DFT results

| Compound | Symmetry | Case | Functional | Result | observed |
|---|---|---|---|---|---|
| ordered MoS1.5Te0.5 | P3m1 | +0.75% uniaxial deformation along [0001] | B3LYP | calculated direct band gap 1.768 eV | - |
| Pb4SnTe5 | C2/m | biaxial ε_∥ = -0.5%, (100) plane | MACE-MPA-0 (machine-learned potential) | strain energy per atom 0.326 meV per atom; avg. in-plane stress (+ = tension) -0.301 GPa | - |
| WTe2 | - | free-standing 2D crystal | r2SCAN | minimum optical phonon frequency ω_min at the Γ point (imaginary modes negative) 122.0 cm^-1 | - |
| Pt3PdSi4 | Pm | - | PBE | minimum distance from Si to its nearest neighbors 2.432 angstrom; longest center-to-vertex distance in the Si coordination polyhedron 2.882 angstrom | - |
| Ti3CN2 | Cmcm | - | PBEsol | electronic DOS in a window of about ±0.4 eV centered on the Fermi energy 0.344 states/eV per atom; E − E(Cmmm ordering) -0.997 meV per atom | - |
| Na3SbS4 | I-43m | - | HSE06 | calculated direct band gap 3.132 eV | - |
| MnBiSbTe4 | - | free-standing 2D crystal, in-plane ε_xx = ε_yy = +2.4% | r2SCAN+rVV10 | effective mass of electrons 0.11 m_0 | - |
| rocksalt KBr | - | - | GW (G₀W₀@PBEsol) | calculated direct band gap 6.966 eV | band gap 7.5 eV (rock-salt, approximate) |
| Ag3Sn | P-6m2 | P = 7.5 GPa | r2SCAN | electronic DOS in a window of about ±0.2 eV centered on the Fermi energy 0.247 states/eV per atom; average electron speed at the Fermi level 13.11 10⁵ m/s | - |
| HfZr2TiO8 | C222 | -1% biaxial strain in the (001) plane | PBEsol | V/N 13 A^3/atom | - |
| ordered Hf0.5Zr0.5O2 | P-4m2 | biaxial ε_∥ = +1%, (001) plane | PBEsol | strain energy per atom 3.703 meV per atom; avg. in-plane stress (+ = tension) 5.738 GPa | - |
| CSi3O8 | C2/m | - | HSE06 | calculated direct band gap 4.923 eV | - |
| delafossite LaCuO2 | - | - | PBE | unit cell dimension a 3.860 angstrom; lattice parameter c 17.08 angstrom; D_calc 5.299 g/cm³; average nearest-neighbor distance 1.979 angstrom | a = 3.833, c = 17.092 Å (delafossite) |
| La4N2Te3 | Pnnm | - | PBE | hole effective mass (harmonic mean over directions) 0.713 m_0 | - |
| Zr2SnGeO8 | Cmm2 | - | TPSS | effective mass of electrons 0.61 m_0 | - |
| CoNi3Ge2Si2 | Pm | biaxial ε_∥ = +1.6%, (010) plane | PBE | longest center-to-vertex distance in the Si coordination polyhedron 2.791 angstrom; (010) out-of-plane strain -2.482 % | - |